DFT results

Q: What does GGA-PBEsol give for the (110) surface of NiCuAl2 (space group P4/mmm) (4.1 Å film)?
A: The surface energy per unit area is 1.49 J/m².

Task: estimate the HSE result for Na_{Zr} in CrV3Zr2 (space group R-3m) (1 out of 8).
Answer: mean density of states in a window of roughly ±0.4 eV centred on E_F 0.864 states/eV per atom

Task: estimate the LDA result for the (1 0 0) surface plane of BaSiSr (space group Pnma) (t_film = 4.2 Å).
Answer: calculated smallest valence-to-conduction band gap at the same k-point 0.450 eV

Task: estimate the LDA result for ordered CdSe0.25S0.75 (space group P-43m) (remark: doubtful: it includes the strain energy of another functional's geometry).
Answer: alloy formation enthalpy from the F-43m parent compounds CdS and CdSe 4.425 meV/atom

Task: estimate the GGA-PBEsol result for Nb_{Hf} (site 1 of 2) in C2Hf4SbZn (space group P-6m2) (1 out of 16).
Answer: substitution energy E_sub 0.62 eV

Q: What does PBEsol+DMFT give for P_{N} in AsNV3 (space group Cmcm) (1 out of 6)?
A: The largest persistent d-electron local moment in the paramagnet is 0.368 μ_B and the largest instantaneous d-electron local moment is 1.906 μ_B.

Task: estimate the HSE12s result for an isolated sheet of ordered MoS0.5SeTe0.5 (remark: doubtful).
Answer: ionisation energy 5.31 eV

Task: estimate the LDA result for Sb_{Pb} (next to 2 S and 4 Se) in ordered PbS0.2Se0.8 (space group I4/m) (1 out of 15) (remark: doubtful: it includes the strain energy of another functional's geometry).
Answer: substitution energy E_sub 1.13 eV